r2SCAN+rVV10 predicts that the reaction GaCl3(g) + H* → GaCl2* + HCl(g) (exchange with a surface group; the two bonds swap partners) at a surface Ge atom next to Ge on H/Si(001)-(2×1) (2.36 nm² surface cell) has a TS distance between the Ga and Ge atoms that become bonded of 2.54 angstrom, a TS distance between the Cl and H atoms that become bonded of 1.62 angstrom, a R(Ge-H) in the transition-state geometry, bond broken of 1.92 angstrom, a R(Ga-Cl) in the transition-state geometry, bond broken of 2.39 angstrom and a lower bound on the imaginary frequency of the transition state of 777 1/cm.